When WMoAsPBr2 (space group P3m1, No. 156) ((1+1) SL) is calculated with SevenNet-0+D3(BJ) (machine-learned potential) (remark: doubtful: it relaxed to a cell whose proportions differ from the given one's by over 8%), the polycrystalline shear modulus in the Voigt-Reuss-Hill approximation is 13.43 GPa, the E_Hill is 37.04 GPa, the second-order elastic constant C11 is 124.3 GPa, the second-order elastic constant C12 is 80.92 GPa, the second-order elastic constant C13 is 15.28 GPa and the second-order elastic constant C33 is 56.36 GPa.
We ran MACE-MPA-0 (machine-learned potential) on MnRhZn2 (space group P4/mmm, No. 123) and found that its polycrystalline shear modulus in the Voigt-Reuss-Hill approximation is 51.31 GPa, its E_Hill is 136.9 GPa, its second-order elastic constant C11 is 195.9 GPa, its second-order elastic constant C12 is 122.7 GPa, its second-order elastic constant C13 is 122.9 GPa and its second-order elastic constant C33 is 140.8 GPa.
We ran r2SCAN+SOC on Mo2B3 (space group Cmcm, No. 63) (remark: doubtful: it includes the strain energy of another functional's geometry) and found that its ΔHf is -0.39 eV atom⁻¹.
When PdAg2Au2 (space group Pmmm, No. 47) ((1+1) SL) is calculated with EAM (force field), the atomic volume is 16.4 Å³ per atom.